Computed values

In4N3Sb (space group Pmm2) was studied in r2SCAN+D3(BJ) (remark: doubtful: it includes the strain energy of another functional's geometry), where its formation energy equals 0.04 eV per atom.
Ag4CuNiSn2 (space group P-4m2) was studied in DFT-LDA (remark: doubtful: it includes the strain energy of another functional's geometry), where its formation energy equals -0.01 eV per atom.
ordered W0.25Mo0.75S2 (space group Imm2) was studied in DFT-LDA, where its formation energy equals -1.25 eV per atom.
Within PBE+D3(BJ), Sn5CdO6 (space group P4mm) is found to have a formation energy of -1.23 eV per atom.
CoAgP4 (space group P2_1/c) was studied in DFT (PBE), where its formation energy equals -0.11 eV per atom.
MnFePtCo9 (space group P3m1) was studied in DFT (PBE), where its formation energy equals 0.03 eV per atom.
HfMoSi (space group Pnma) was studied in DFT (PBE) (remark: doubtful: it includes the strain energy of another functional's geometry), where its formation energy equals -0.69 eV per atom.
LuBi2O4Br (space group P4/mmm) was studied in MACE-MPA-0 (machine-learned potential), where its formation energy equals -2.18 eV per atom.
Within PET-OMat-S (machine-learned potential), HfTaVC2 (space group R3m) is found to have a formation energy of -0.59 eV per atom.
Within SevenNet-0 (machine-learned potential), ordered Ta0.5Nb0.5C (space group P4/mmm) is found to have a formation energy of -0.59 eV per atom.
Within DFT (PBEsol), Mn2Co4GaSn (space group R-3m) is found to have a formation energy of -0.16 eV per atom.
Within DFT (PBEsol), Ni3Ag3Sn2 (space group Pmm2) (remark: doubtful: it includes the strain energy of another functional's geometry) is found to have a formation energy of 0.14 eV per atom.
Within vdW-DF-C09, AuGaO2 (space group P4mm) is found to have a formation energy of -0.40 eV per atom.
Within optB86b-vdW, Sr2BiNbO6 (space group P4/mmm) (remark: doubtful: it includes the strain energy of another functional's geometry) is found to have a formation energy of -2.44 eV per atom.
Within DFT (PBEsol), SrGa2HfO6 (space group R32) is found to have a formation energy of -2.50 eV per atom.
YAg2InH8 (space group I-4) was studied in DFT-LDA (remark: doubtful: it includes the strain energy of another functional's geometry), where its formation energy equals -0.04 eV per atom.
anyuiite (Pb2Au) was studied in MACE-MPA-0 (machine-learned potential), where its formation energy equals -0.08 eV per atom. Experimentally, Pb2Au (I4/mcm) has a formation enthalpy of -1.5 kcal/mol (298 K).
Within r2SCAN meta-GGA, KBiRu2O6 (space group P4/mmm) (remark: doubtful: it includes the strain energy of another functional's geometry) is found to have a formation energy of -1.25 eV per atom.
Co6PtNi (space group P4/mmm) was studied in SevenNet-0 (machine-learned potential), where its formation energy equals -0.01 eV per atom.
Within DFT (PBE), In3P2Sb (space group Imm2) is found to have a formation energy of -0.17 eV per atom.
Within r2SCAN meta-GGA, α-sodium disulfide is found to have a formation energy of -1.02 eV per atom. As measured, it has a formation enthalpy of -397 kJ/mol for Na2S2 (298 K).
Within DFT (PBE), K2PbPBr (space group Cmmm) is found to have a formation energy of -0.59 eV per atom.
Within WC, In7AlAs8 (space group Pmm2) is found to have a formation energy of -0.24 eV per atom.
CuNi3Fe8O16 (space group C2) was studied in PBE+U, where its formation energy equals -1.50 eV per atom.
Within PET-OMat-S (machine-learned potential), FePt2Mn (space group Pmmm) (remark: not the ground state) is found to have a formation energy of -0.28 eV per atom.
Within optB88-vdW, ordered W0.75Mo0.25S1.25Se0.75 (space group P3m1) (remark: doubtful: it includes the strain energy of another functional's geometry) is found to have a formation energy of -0.85 eV per atom.
Within DFT (PBEsol), In2GaSb3 (space group I-4m2) is found to have a formation energy of -0.07 eV per atom.
AgAs2 (space group I4/mmm) was studied in DFT (PBE), where its formation energy equals 0.24 eV per atom.
Within DFT (PBE), Sr2Zn4TlIn (space group R-3m) (remark: doubtful: it includes the strain energy of another functional's geometry) is found to have a formation energy of -0.15 eV per atom.
Er4FeNi6Ga6 (space group Im-3m) was studied in DFT (PBE), where its formation energy equals -0.33 eV per atom.
Within rSCAN, A15 Ti3Hg (space group Pm-3n) (remark: doubtful: it includes the strain energy of another functional's geometry) is found to have a formation energy of -0.14 eV per atom.
ordered K0.5Na0.5NbO3 (space group R3m) was studied in SevenNet-0 (machine-learned potential), where its formation energy equals -2.45 eV per atom.